Simulation summary

* ZnCdSr2O2S2 in P3m1, trigonal: hybrid DFT (HSE06) ΔE_f -1.87 eV per atom
* GeSb2Te4 in I-4m2: r2SCAN+SOC (remark: doubtful: it includes the strain energy of another functional's geometry) ΔE_f 0.02 eV per atom; vs measured: GeSb2Te4 (phase not stated): formation enthalpy -92 kJ/mol, or -0.136 eV/atom
* NiSn2Bi in P21/m: PET-OMat-S (machine-learned potential) (remark: doubtful) ΔE_f 0.02 eV per atom
* Fe5Co in P2/m: DFT (PBEsol) ΔE_f 0.00 eV per atom